Computed values

short-circuited Ru(0001)/Hf<sub>0.5</sub>Zr<sub>0.5</sub>O<sub>2</sub>(111)/Ru(0001) capacitor with a polar Pca2_1 film, 6 cation planes thick, ordered alloy, hcp Ru strained to fit the film, abrupt single-domain model, polarization counted from cubic fluorite, with W in place of all the outermost cations and 1 O added for each outermost cation at its top interface
functional: LDA on r2SCAN+rVV10 geometries
remark: not checked against measurements; such voltages were far off in lab checks, mostly with the wrong sign
built-in potential at zero displacement field (top minus bottom electron barrier): -0.25 V